| Compound | Space group | System | Method | Remark | Result |
|---|---|---|---|---|---|
| isolated ZrO₂(111) slab of 5 cation planes built from the cubic P4̄3m phase | - | each surface carrying 2 added H₂O per 45 Å² | r2SCAN+rVV10 | not checked against measurements; the film left that phase as it relaxed, and what it became depends on the search; sensitive to the arrangement of H | mean metal–ligand bond distance ⟨d⟩ in metal layer 1 numbered from the termination with the higher vacuum level 2.131 Å; mean metal–ligand bond distance ⟨d⟩ in metal layer 2 numbered from the termination with the higher vacuum level 2.144 Å; mean metal–ligand bond distance ⟨d⟩ in metal layer 3 numbered from the termination with the higher vacuum level 2.151 Å; mean metal–ligand bond distance ⟨d⟩ in metal layer 4 numbered from the termination with the higher vacuum level 2.152 Å; mean metal–ligand bond distance ⟨d⟩ in metal layer 5 numbered from the termination with the higher vacuum level 2.149 Å |
| amorphous In-Ga oxide (In:Ga = 3:1) | - | O atom (neighbours In at 2.12 Å (which has 5 O), In at 2.15 Å (5 O), In at 2.20 Å (5 O), In at 2.27 Å (6 O)), defect-free, quenched sample 4, 1 eV broadening, energy scale calibrated to ZnO's measured peak | LAK with a full core hole on r2SCAN geometries | not checked against measurements; a learned potential made the glass | peak absorption cross section at the oxygen K edge (1st peak out of 3) 1.12 Mb; O K-edge XAS intensity at the top of peak 2 of 3 (as a cross section) 0.73 Mb; O K-edge XANES intensity at the top of peak 3 of 3 (as a cross section) 0.72 Mb |
| LiPdIn₂ | Fm3̄m | (111) single crystal, in-plane transport perpendicular to [101̄], fully diffuse surface scattering (p = 0) | r2SCAN + a Boltzmann size-effect model | not checked against measurements; its bulk resistivity comes from a calculation that missed its lab check | thin-film resistivity at 295 K and 5 nm thickness 23.8 μΩ cm; thin-film resistivity at 295 K and 10 nm thickness 16.8 μΩ cm; thin-film resistivity at 295 K and 20 nm thickness 13.0 μΩ cm |
| bare Ru(0001) versus methylated amorphous SiO₂ (SiOCH model) with 2.8 Si-CH₃ per nm² and 1.4 OH per nm² | - | initial uptake of dicarbonyl(cyclopentadienyl)cobalt after the inhibitor acetylacetone (enol) (100 Pa; a layer with a one-molecule gap in each cell wherever it stays), precursor pressure of 10 Pa | transition-state theory on r2SCAN+rVV10 (no better than guessing on published processes) | this method missed its lab check on sticking probabilities; first steps on ideal surfaces, not a film's selectivity; one patch of a glass that a learned potential made; the slab may have a lower form; this approach missed its lab check on selectivity; uptake on Ru(0001) is rough | log10 of the uptake rate ratio of Ru(0001) to SiOCH at 150 °C 19.4; log10 of the uptake rate ratio of Ru(0001) to SiOCH at 250 °C 15.9; log10 of the uptake rate ratio of Ru(0001) to SiOCH at 350 °C 13.9 |
| amorphous InGaZnO4 of low density (5.53 g/cm³) | - | O atom (bonded to 2 In, 1 Ga and 1 Zn at 1.85 to 2.24 Å), defect-free, quenched sample 7 | HSE06 on r2SCAN geometries | such values missed their lab check; a learned potential made the glass | ¹⁷O quadrupolar coupling constant C_Q 3.63 MHz |
| isolated system of one neutral silver atom and one neutral gold atom | - | zero of energy at infinitely separated atoms, lowest electronic state obtained | scalar-relativistic CCSD(T) | not checked against measurements | pair interaction energy at an interatomic distance of 1.5 Å 33.83 eV; pair interaction energy at an interatomic distance of 1.6 Å 21.15 eV; pair interaction energy at an interatomic distance of 1.8 Å 7.105 eV; pair interaction energy at an interatomic distance of 2 Å 1.101 eV; pair interaction energy at an interatomic distance of 2.2 Å -1.269 eV; pair interaction energy at an interatomic distance of 2.4 Å -2.025 eV |
| 8-formula-unit anatase TiO₂ cell containing 2 Al_Ti and 1 oxygen vacancy (V_O) | - | lowest arrangement found, (101) film at +2% biaxial strain, space group P-1 | GGA-PBEsol | not checked against measurements; for one orientation of the dopants | elastic strain energy relative to the stress-free state 19.2 meV per formula unit; average biaxial stress (+ tensile, − compressive) 4.7 GPa |
| AlCl overlayer on Rh(111) | - | slab cell with a surface area of 1.01 nm² | rev-vdW-DF2 | not checked against measurements | average chemisorption or physisorption energy per adsorbate at 1.0 per nm², negative if bound -3.33 eV; average chemisorption or physisorption energy per adsorbate at 7.9 per nm², negative if bound -3.61 eV; average chemisorption or physisorption energy per adsorbate at 8.9 per nm², negative if bound -3.46 eV; average chemisorption or physisorption energy per adsorbate at 9.9 per nm², negative if bound -3.31 eV |
| TiTaN₂ | I4₁/amd | vacancy-assisted Cu migration, atomically ordered alloy, impurity substituting for nitrogen and paired with a vacant nitrogen site | r²SCAN | - | Bader charge of Cu in the lowest-energy configuration -1.23 e; local magnetic moment on Cu in the most stable configuration 0.0 μ_B; ΔV_rel (ground state) 7.5 Å³; shortest Cu–Ti interatomic distance in the most stable configuration 2.27 Å; shortest Cu–Ta interatomic distance in the most stable configuration 2.35 Å |
| interstitial oxygen in amorphous gallium zinc oxide (Ga:Zn = 1:2) | - | peroxide configuration when the defect charge is 0, one O coordinated by Ga (1.89 Å) and Zn (2.03 Å), the other by three Zn (2.05, 2.23, 2.24 Å) | DD-PBE0 | a learned potential made the glass; not checked against measurements, and a related check on crystals missed; one site in one model | transition level (0/-2) below Ec 1.89 eV; transition level (0/-2) above Ev 2.09 eV |
| Mn at the Σ5 (210)[001] symmetric tilt grain boundary of Cu (fcc) | - | Cu-site substitution, solute areal density 3.5 nm⁻² | GGA-PBEsol | - | magnetic moment at the Mn solute site 3.79 μ_B |
| Ge-doped m-Hf₀.₂₅Zr₀.₇₅O₂ (P21/c), 6.25 cat% Ge | - | 0 GPa, Zr₂₃Hf₇Ge₂O₆₄ quasirandom supercell, single configuration | r2SCAN+rVV10 | - | effective coordination number (ECN) of O 3.3; mean bond distance of O to its bonded neighbours 2.114 Å |
| an O vacancy with added N near the interface of amorphous HfO2 on amorphous InGaZn4O7 | - | 0.9 Å into the amorphous InGaZn4O7 from interface 2 | HSE | one site in one model; a nearby site is lower; a lower state of another sort isn't counted; a lower structure may be missing; includes a wider rearrangement of the stack; not checked against measurements | ΔE_pass relative to N₂ molecules, EF at mid-gap of a-InGaZn₄O₇ (negative = exothermic) -2.32 eV; passivation energy relative to NH₃ less 3/2 H₂, EF at midgap of amorphous InGaZn₄O₇ (negative if exothermic) -1.21 eV |
| Ti(HBr)NBr₂ adsorbed on TiN(100) exposing both N and Ti atoms | - | - | r2SCAN+rVV10//rev-vdW-DF2 | the same calculation in rev-vdW-DF2 missed its lab check; a bond is so stretched that an adsorbate may be little more than its pieces; some starts fell apart, so it may be short-lived | ΔEf [Ti(s), HBr(g), NH₃(g), H₂(g) reference] -5.78 eV |
| indium phosphide (InP) | F4̄3m | substitutional Ge on the P site at the P-core 30° Shockley partial, Burgers vector 1/6⟨112⟩, line along ⟨110⟩, glide plane (111), core structure: glide set, with its core atoms paired along the line, one defect per 16.7 Å of line | r²SCAN | not checked against measurements | ε(0/-1) − E_VBM in the bulk 0.12 eV |
| reaction RhCl₂(NH₂)(g) + e⁻ → RhCl(NH₂)⁺(g) + Cl(g) + 2e⁻ | - | - | ωB97M-V//ωB97X-D3(BJ) | not checked against measurements; a ground state's spin is unsure | thermodynamic threshold energy at 0 K 11.44 eV |